[PBEsol] ordered MgSi0.5Ge0.5As2 in I-4: directionally averaged hole effective mass (harmonic mean) = 0.198 m₀, polycrystalline shear modulus in the Voigt-Reuss-Hill approximation = 25.85 GPa, E_VRH = 67.73 GPa, c11 = 92.09 GPa, c12 = 44.36 GPa
[HSE06] CGe2Si5 in I-42m, sheared by +2.25% between the [110] and [001] axes: lowest zone-center optical phonon frequency (negative if imaginary) = 155.3 cm^-1
[PET-OMAD-S (machine-learned potential)] NbIr3 in Pm-3m, ε = +3% along [111], all other strain components zero (remark: without LO-TO splitting): highest optical phonon frequency at Γ = 168 cm^-1
[HSE06] PbSnSSe in R-3m, biaxially strained by -2% in the (0001) plane: calculated VBM–CBM gap = 0.00 eV
[BLYP] LaYCu2Se4 in P-3m1: calculated lowest direct band-gap energy E_dir = 2.115 eV
[r²SCAN] MgNi2Sb in Immm: cell parameter a = 4.318 Å, cell length b = 4.327 Å, lattice parameter c = 6.105 Å, density = 7.670 g/cm^3, mean nearest-neighbour distance = 2.644 Å, mean interatomic distance between nickel and its 8 nearest neighbouring atoms = 2.646 Å
[PET-OMat-S+D3(BJ) (machine-learned potential)] C2H3AgClN in P21/m, at 1.5 GPa: volume per atom = 12.1 Å³ per atom
[PET-MAD-S 1.6 (machine-learned potential)] Fr2Na3Cl5 in C2/m: volume per atom = 31.2 Å³ per atom
[HSE06] Si3GeC6 in Cm, -0.75% biaxial strain in the (100) plane: distance from carbon to the furthest atom in its first coordination sphere = 1.904 Å, strain along the (100) plane normal = 0.317 %
[r²SCAN] ordered Hg0.25Zn0.75Se0.25Te0.5S0.25 in Pm: max. Γ phonon freq. (computed cell) = 288.6 cm^-1, mixing enthalpy with respect to Pmm2 HgZn3SeTe3 and Pmm2 HgZn3SeS3 = 17.19 meV atom⁻¹
[HSE06] ordered Ga0.5Sc0.5N in C2/m: calculated lowest direct band-gap energy E_dir = 2.522 eV
[PBEsol] CaAl2Se4 in I422: c33 = 117.1 GPa, c44 = 24.31 GPa, polycrystalline Poisson's ratio ν (Hill average) = 0.263, polycrystalline P-wave velocity = 4.074 km/s, speed of sound (shear waves, polycrystal) = 2.310 km/s, elastic-constant Debye temperature TD = 263.8 K